Simulation summary

titanium oxyfluoride (P4/mmm, tetragonal) by LAK (remark: doubtful: it includes the strain energy of another functional's geometry) -> formation energy per atom -3.55 eV atom⁻¹
Mn5Fe4Pd (P4/mmm) by LDA -> N(E) within ~0.2 eV of E<sub>F</sub> 1.328 states/eV per atom, spin polarization near the Fermi level 37.79 %, largest local spin magnetic moment μ<sub>spin</sub> 2.672 μB
AlYN<sub>2</sub> (C2/m, monoclinic) by WC -> CBM effective mass 0.33 mₑ
Gd<sub>4</sub>GeAsSe<sub>2</sub> (P2/m, monoclinic) by PBEsol -> calculated density 7.929 g/cm^3, average nearest-neighbor distance 2.881 Å, cell length a 7.108 Å, lattice parameter b 4.105 Å, unit-cell parameter c 7.114 Å, conventional unit cell angle β 109.5 degrees
AlCoFe<sub>2</sub>C (P4/mmm, tetragonal), at 1.5 GPa by PBEsol+DMFT -> largest lasting magnetic moment of any d shell in the paramagnetic regime 0.633 μB, largest unscreened (instantaneous) d-shell local moment 1.808 μB, effective mass enhancement 1.866
CsCuF4 (P4/mmm) by r2SCAN -> formation energy per atom -2.15 eV atom⁻¹
MgCu4Sn-type Ni<sub>4</sub>LaMg, +3% biaxial strain in the (001) plane by r2SCAN -> calculated density 7.283 g/cm^3, average nearest-neighbor distance 2.592 Å, minimum distance from Mg to its nearest neighbors 2.850 Å, d<sub>max</sub> from Mg to its first coordination shell 3.091 Å, ε<sub>zz</sub> (z normal to the (001) plane) -3.304 %
C<sub>5</sub>H<sub>8</sub>Te<sub>3</sub> (C2/c, monoclinic) by revM06 -> computed E<sub>g</sub> 3.08 eV
Ga<sub>2</sub>CoIr<sub>2</sub>FeZr<sub>2</sub> (P-4m2, tetragonal) by MACE-MPA-0 (machine-learned potential) -> elastic stiffness c44 91.01 GPa, VRH Poisson's ratio 0.355, polycrystalline longitudinal elastic wave velocity v<sub>l</sub> 4.788 km s⁻¹, transverse elastic wave velocity in the polycrystal 2.269 km s⁻¹, θ<sub>D</sub> from elastic constants 306.7 K
HfRh6Sn (P4/mmm) by PBEsol+SOC -> N(E) within ~0.2 eV of E<sub>F</sub> 0.895 states/eV per atom
C40 molybdenum disilicide, +3% uniaxial strain along [0001], other dimensions held by PBEsol -> strain energy 14.94 meV per atom, uniaxial stress (+ tensile, − compressive) 11.54 GPa
ordered Ba<sub>0.8</sub>Ca<sub>0.2</sub>O (I4/m, tetragonal) by rSCAN -> average volume per atom 19.7 Å³ per atom
In4GaPAs4 (Imm2) by r2SCAN -> arithmetic mean of the Voigt and Reuss shear moduli 32.61 GPa, Hill-averaged Young's modulus 83.13 GPa, VRH Poisson's ratio 0.275, theoretical Vickers hardness (H<sub>v</sub>, empirical model) 4.925 GPa, polycrystalline longitudinal elastic wave velocity v<sub>l</sub> 4.433 km s⁻¹
Mg3CuZn2CdSi2 (Amm2) by PBEsol -> formation energy per atom -0.06 eV atom⁻¹
Al<sub>2</sub>Rh<sub>3</sub>Mo (P4/mmm, tetragonal) by r2SCAN -> computed E<sub>g</sub> 0.00 eV
PtFe<sub>3</sub>O (Pm-3m, cubic), spins parallel by LDA -> N(E) within ~0.2 eV of E<sub>F</sub> 0.856 states/eV per atom, spin polarization near the Fermi level -78.09 %, largest local spin magnetic moment μ<sub>spin</sub> 2.255 μB